Relaxed structures from a DFT study of the step aniline → NHPh* + H* (aniline dissociates at a bond to H) on bare Co(0001)

They can include metastable forms, forms that only their symmetry keeps from distorting, and reference structures, such as a clean host or a free molecule. Many lattices were held, and may come from another functional. Learned potentials proposed many of the starting structures, and made any amorphous part.

A slab (6 C, 64 Co, 7 H and 1 N atoms, net moment 114.6 μB), relaxed in r2SCAN+rVV10 with the first 32 atoms held:
78
Lattice="9.8533 0 0 -4.9267 8.5332 0 0 0 19" pbc="T T F"
Co 0 1.422 4.75
Co 2.463 1.422 4.75
Co 4.927 1.422 4.75
Co 7.39 1.422 4.75
Co -1.232 3.555 4.75
Co 1.232 3.555 4.75
Co 3.695 3.555 4.75
Co 6.158 3.555 4.75
Co -2.463 5.689 4.75
Co 0 5.689 4.75
Co 2.463 5.689 4.75
Co 4.927 5.689 4.75
Co -3.695 7.822 4.75
Co -1.232 7.822 4.75
Co 1.232 7.822 4.75
Co 3.695 7.822 4.75
Co 1.232 0.711 6.751
Co 3.695 0.711 6.751
Co 6.158 0.711 6.751
Co 8.622 0.711 6.751
Co 0 2.844 6.751
Co 2.463 2.844 6.751
Co 4.927 2.844 6.751
Co 7.39 2.844 6.751
Co -1.232 4.978 6.751
Co 1.232 4.978 6.751
Co 3.695 4.978 6.751
Co 6.158 4.978 6.751
Co -2.463 7.111 6.751
Co 0 7.111 6.751
Co 2.463 7.111 6.751
Co 4.927 7.111 6.751
Co -0.031 1.445 8.795
Co 7.361 1.449 8.789
Co 2.426 1.452 8.808
Co 4.884 1.462 8.815
Co -1.274 3.593 8.839
Co 1.202 3.57 8.797
Co 6.111 3.579 8.833
Co -2.478 5.707 8.829
Co -0.049 5.698 8.813
Co 2.445 5.697 8.817
Co 4.88 5.698 8.827
Co -3.734 7.836 8.808
Co -1.26 7.845 8.793
Co 1.194 7.837 8.773
Co 3.66 7.845 8.795
Co 3.676 3.587 8.854
Co 3.663 0.705 10.737
Co 6.13 0.692 10.684
Co 8.608 0.73 10.71
Co 7.377 2.803 10.748
Co -0.027 2.852 10.71
Co 2.418 2.869 10.749
Co 1.181 4.997 10.701
Co 6.131 5.033 10.744
Co -0.001 7.129 10.706
Co 2.415 7.138 10.704
Co 4.863 7.164 10.738
Co 1.199 0.735 10.756
Co 4.909 2.791 10.846
Co -2.484 7.181 10.754
Co -1.236 4.996 10.896
Co 3.626 5.024 10.893
H 2.431 0.057 11.786
N -2.387 5.486 12.469
C 6.162 3.441 12.664
C 6.237 4.883 12.719
C 3.704 3.546 12.842
C 5.006 5.637 12.785
C 4.912 2.774 12.876
H 7.093 2.901 12.888
C 3.749 4.973 12.95
H -2.348 6.426 12.872
H 5.069 6.704 13.016
H 2.77 3.044 13.104
H 4.894 1.755 13.249
H 2.895 5.513 13.343

A slab (6 C, 64 Co, 7 H and 1 N atoms, net moment 103.3 μB), relaxed in rev-vdW-DF2 with the first 32 atoms held:
78
Lattice="9.8533 0 0 -4.9267 8.5332 0 0 0 19" pbc="T T F"
Co 0 1.422 4.75
Co 2.463 1.422 4.75
Co 4.927 1.422 4.75
Co 7.39 1.422 4.75
Co -1.232 3.555 4.75
Co 1.232 3.555 4.75
Co 3.695 3.555 4.75
Co 6.158 3.555 4.75
Co -2.463 5.689 4.75
Co 0 5.689 4.75
Co 2.463 5.689 4.75
Co 4.927 5.689 4.75
Co -3.695 7.822 4.75
Co -1.232 7.822 4.75
Co 1.232 7.822 4.75
Co 3.695 7.822 4.75
Co 1.232 0.711 6.751
Co 3.695 0.711 6.751
Co 6.158 0.711 6.751
Co 8.622 0.711 6.751
Co 0 2.844 6.751
Co 2.463 2.844 6.751
Co 4.927 2.844 6.751
Co 7.39 2.844 6.751
Co -1.232 4.978 6.751
Co 1.232 4.978 6.751
Co 3.695 4.978 6.751
Co 6.158 4.978 6.751
Co -2.463 7.111 6.751
Co 0 7.111 6.751
Co 2.463 7.111 6.751
Co 4.927 7.111 6.751
Co 0.002 1.42 8.781
Co 2.463 1.426 8.788
Co 4.925 1.436 8.786
Co 7.397 1.421 8.772
Co 1.238 3.547 8.785
Co -1.23 3.564 8.819
Co 3.709 3.558 8.818
Co 6.153 3.553 8.792
Co -2.442 5.685 8.783
Co -0.011 5.674 8.794
Co 2.477 5.671 8.798
Co 4.912 5.676 8.783
Co -3.696 7.816 8.791
Co -1.228 7.823 8.777
Co 1.233 7.81 8.761
Co 3.698 7.819 8.779
Co 1.222 0.718 10.744
Co 3.703 0.692 10.719
Co 6.162 0.66 10.686
Co 8.631 0.703 10.711
Co 0.004 2.83 10.717
Co 7.394 2.783 10.735
Co 2.45 2.851 10.743
Co 1.207 4.976 10.704
Co 6.165 5.025 10.687
Co -2.444 7.139 10.731
Co 0.026 7.108 10.702
Co 2.446 7.116 10.703
Co 4.898 7.13 10.726
Co 4.945 2.78 10.808
Co 3.657 4.998 10.845
Co -1.204 4.965 10.879
H 2.468 0.016 11.748
N -2.31 5.409 12.465
C 6.168 3.385 12.619
C 6.286 4.834 12.667
C 4.891 2.757 12.831
C 3.702 3.57 12.816
C 5.077 5.627 12.751
H 7.085 2.816 12.872
C 3.794 4.999 12.904
H -2.247 6.349 12.886
H 5.171 6.697 12.999
H 2.75 3.096 13.096
H 4.842 1.735 13.217
H 2.951 5.573 13.298

A slab (6 C, 64 Co, 7 H and 1 N atoms, net moment 101.7 μB), relaxed in PBEsol with the first 32 atoms held:
78
Lattice="9.8533 0 0 -4.9267 8.5332 0 0 0 19" pbc="T T F"
Co 0 1.422 4.75
Co 2.463 1.422 4.75
Co 4.927 1.422 4.75
Co 7.39 1.422 4.75
Co -1.232 3.555 4.75
Co 1.232 3.555 4.75
Co 3.695 3.555 4.75
Co 6.158 3.555 4.75
Co -2.463 5.689 4.75
Co 0 5.689 4.75
Co 2.463 5.689 4.75
Co 4.927 5.689 4.75
Co -3.695 7.822 4.75
Co -1.232 7.822 4.75
Co 1.232 7.822 4.75
Co 3.695 7.822 4.75
Co 1.232 0.711 6.751
Co 3.695 0.711 6.751
Co 6.158 0.711 6.751
Co 8.622 0.711 6.751
Co 0 2.844 6.751
Co 2.463 2.844 6.751
Co 4.927 2.844 6.751
Co 7.39 2.844 6.751
Co -1.232 4.978 6.751
Co 1.232 4.978 6.751
Co 3.695 4.978 6.751
Co 6.158 4.978 6.751
Co -2.463 7.111 6.751
Co 0 7.111 6.751
Co 2.463 7.111 6.751
Co 4.927 7.111 6.751
Co 7.395 1.422 8.746
Co -2.441 5.689 8.743
Co 4.907 5.681 8.745
Co -1.23 7.824 8.748
Co 1.232 7.813 8.732
Co 0 1.422 8.751
Co 2.46 1.43 8.762
Co 4.923 1.434 8.751
Co 1.237 3.547 8.759
Co -1.233 3.564 8.789
Co 3.703 3.558 8.777
Co 6.153 3.552 8.752
Co -0.013 5.677 8.761
Co 2.471 5.674 8.762
Co -3.7 7.817 8.766
Co 3.697 7.821 8.751
Co 6.157 0.663 10.633
Co 1.204 4.98 10.649
Co 6.164 5.028 10.614
Co 0.025 7.112 10.646
Co 2.443 7.117 10.646
Co 1.221 0.719 10.685
Co 3.703 0.692 10.662
Co 8.63 0.705 10.655
Co 0.005 2.831 10.663
Co 4.941 2.782 10.731
Co 7.39 2.786 10.692
Co 2.453 2.853 10.706
Co -2.444 7.139 10.681
Co 4.897 7.128 10.687
Co -1.207 4.969 10.804
Co 3.654 5.001 10.766
H 2.47 0.014 11.662
N -2.329 5.438 12.336
C 6.17 3.402 12.483
C 6.275 4.851 12.549
C 3.7 3.565 12.635
C 5.055 5.636 12.593
C 4.898 2.759 12.703
H 7.1 2.838 12.743
C 3.775 4.998 12.763
H -2.265 6.38 12.762
H 2.747 3.08 12.925
H 5.142 6.711 12.856
H 4.855 1.75 13.128
H 2.939 5.554 13.201
